Simulation summary

1T-HfSe₂ (#164) / rev-vdW-DF2 / volume per atom: 25.2 Å3/atom
WTiO₄ (#65) / PET-MAD-S 1.6 (machine-learned potential) (remark: without LO-TO splitting) / maximum zone-center phonon frequency (no LO-TO splitting): 693 cm⁻¹
Li2SeO4 (Cmcm) / DFT-PBE / electron band mass: 0.75 m0
IrPb (R-3m) / DFT-PBEsol / heat of formation: 0.62 eV atom⁻¹
GaInCu₂O₄ (#187), uniaxial strain ε = +0.75% along [0001] / SevenNet-l3i5+D3(BJ) (machine-learned potential) / energy difference ΔE with respect to the unstrained lattice: 0.707 meV atom⁻¹ / axial stress under uniaxial loading (tensile positive): 2.435 GPa
TaKO₃ (#148) / HSE06@PBE / calculated energy gap: 6.53 eV; vs expt.: TaKO3 (cubic perovskite, Pm-3m): band gap 3.57 eV (electroreflectance)
In₅AlSbAs₅ (#6) / DFT-PBEsol / volume per atom: 28.3 Å3/atom
CoMn (#221) / DFT-r2SCAN / elastic stiffness c12: 144.6 GPa / elastic stiffness c44: 136.2 GPa / largest local spin magnetic moment μ_spin: 3.084 Bohr magnetons / ν_VRH: 0.264 / longitudinal sound speed in the polycrystalline material: 6.543 km s⁻¹ / S-wave velocity of the polycrystalline material: 3.707 km s⁻¹